DFT results

PET-OMAD-S (machine-learned potential) predicts that orthorhombic ZnSnAsSb in I212121 has a minimum optical phonon frequency ω_min at the Γ point (imaginary modes negative) of 49.48 1/cm, an average lattice thermal conductivity at 300 K of 7.249 W/mK and an orientation-averaged phonon thermal conductivity at 300 K for isotopically pure material of 7.365 W/mK. HSE06 hybrid DFT gives marcasite-type RuTe2 in Pnnm a calculated Eg (direct) of 1.875 eV.